DFT results

[optB88-vdW//PBE0-D3(BJ)] the gas-phase reaction Al(CH3CH(CH3)O)(CH3)2 → AlH(CH3)2 + CH3C(CH3)O (remark: the same calculation in ωB97M-V missed its lab check on main-group barriers; the saddle lies below the separated products): ΔH‡ at 298 K for one step = 119.0 kJ mol⁻¹